Computed values

With DFT (PBEsol), we obtain for a sodium interstitial defect (Na_i) in wurtzite gallium nitride (charge +1) a sodium–nitrogen distance for the 3 closest nitrogen neighbors of 2.12 Å, a harmonic sodium–nitrogen stretch constant for the 3 closest nitrogen atoms of 5.9 eV/Å², a sodium–gallium distance for the 3 closest gallium neighbors of 2.27 Å, a harmonic sodium–gallium stretch constant for the 3 closest gallium atoms of 7.6 eV/Å², a Na–N distance (4th to 6th nearest N atoms) of 2.41 Å and a bond-stretching force constant k between Na and its 4th through 6th closest N atoms of 0.9 eV/Å².